DFT results

Compound, Functional, Result
(110) GaP in contact with Pt, GGA-PBEsol, separation work 5.37 J m-2
"ZrN on 1.8 nm HfO2 and 0.82 nm SiO2, cap plane with 1 Al and 1 Y", GGA-PBEsol, separation work 5.20 J m-2
"B-type CoSi2/Si (1/3 Al in plane 2, doping 3 × 10²⁰ cm⁻³)", GGA-PBEsol, separation work 3.09 J m-2; depth of the Fermi energy within the bands of the slab itself 0.00 eV
"Ir in contact with BaZrO3 having BO2 termination, a strain of −1.5% and a near-surface region containing Ti", GGA-PBEsol, separation work 3.36 J m-2